First-principles data

Q: What does r2SCAN+rVV10 give for a shorted FeCAP made of (001)-oriented Pca21 Hf<sub>0.5</sub>Zr<sub>0.5</sub>O<sub>2</sub> and W(110) electrodes (8 cation planes thick, ordered alloy, bcc W strained to fit the film, abrupt single-domain model, polarization counted from cubic fluorite, with 1/2 O added for each outermost cation at its top interface, polarized toward the top interface, at the interface that the polarization points toward) (remark: not checked against measurements)?
A: The areal number density of film O to electrode W contacts is 20.2 per nm², the minimum O(film)–W(electrode) interatomic distance d<sub>min</sub> is 2.07 Å, the mean interfacial bond length between film O and electrode W is 2.18 Å, the areal number density of film Zr to electrode W contacts is 15.1 per nm², the minimum Zr(film)–W(electrode) interatomic distance d<sub>min</sub> is 2.89 Å and the mean interfacial bond length between film Zr and electrode W is 3.35 Å.